Computed values

formula	space group	case	theory	remark	transverse orbital magnetoresistance Δρ/ρ (averaged over three axes, with field times mean free path at 100 T nm) [%]	transverse orbital magnetoresistance Δρ/ρ (averaged over three axes, with field times mean free path at 1000 T nm) [%]	longitudinal orbital magnetoresistance Δρ/ρ (averaged over three axes, with field times mean free path at 100 T nm) [%]	longitudinal orbital magnetoresistance Δρ/ρ (averaged over three axes, with field times mean free path at 1000 T nm) [%]
ScPtGa	Pnma, no. 62	structure optimized with r2SCAN, axes chosen so that c > a > b	PBEsol + Boltzmann transport with a constant mean free path	not checked against measurements	2.2	49	0.94	16
YAgPb	P-62m, no. 189	r2SCAN-relaxed structure	LAK + Boltzmann transport with a constant mean free path	not checked against measurements	4.0	120	1.2	18
In3Te4	R-3m	r2SCAN structure	r2SCAN+SOC + Boltzmann transport with a constant mean free path	not checked against measurements; without dispersion, so weakly bound layers or chains may lie too far apart	0.92	60	0.13	5.3
InBi	P4/nmm, no. 129	r2SCAN-relaxed structure	r2SCAN+SOC + Boltzmann transport with a constant mean free path	not checked against measurements; without dispersion, so weakly bound layers or chains may lie too far apart	3.6	120	0.69	8.4
Pd3In	Pm-3m, no. 221	r2SCAN-relaxed structure	r2SCAN + Boltzmann transport with a constant mean free path	not checked against measurements	1.4	38	0.66	13
Lu2Ni12P7	P-6, no. 174	r2SCAN-relaxed structure	r2SCAN + Boltzmann transport with a constant mean free path	not checked against measurements	2.5	80	1.2	24
TiRuP	P-62m	r2SCAN structure	PBEsol + Boltzmann transport with a constant mean free path	not checked against measurements	2.5	61	1.2	26
SrHg3	P63/mmc	r2SCAN structure	r2SCAN+SOC + Boltzmann transport with a constant mean free path	not checked against measurements	3.8	73	1.8	29